Simulation summary

When Ag₂CuAl₂ in R3m is calculated with PET-OMat-S (machine-learned potential) (remark: without LO-TO splitting), the top optical phonon is 347 cm⁻¹.

We ran PBE on ordered AlP₀.₄As₀.₆ in R3m (-1% biaxial strain in the (0001) plane) (remark: without LO-TO splitting) and found that its top optical phonon is 446 cm⁻¹.